According to r²SCAN+U, Sc$_{2}$MoO$_{6}$ [P321] has a volume of 12 A^3/atom.